Calculated properties

WGe₂ (tungsten digermanide) in I4/mmm, Na incorporated on the W sublattice, 1 in 9 | DFT (r2SCAN) | a: 3.343 Å | lattice constant c: 8.267 Å | ⟨d_NN⟩ (dopant site, 10-fold coordination): 2.788 Å | ΔV_atom/V_atom: 2.241 %
strontium lead zirconium selenide (SrPb₃Zr₄Se₁₂) in Pm | DFT (PBEsol) | calculated E_g: 0.4 eV
Pt₃V₂S₃Se₇ in Cm, atomically thin sheet, 1 layer | rVV10 (remark: doubtful) | electron affinity (EA): 5.1 eV
Zr₃S₂Se₄, neutral Se vacancy (site 2 of 2) in a sheet, 27-atom cell | DFT (r2SCAN) (remark: doubtful) | electron work function: 4.9 eV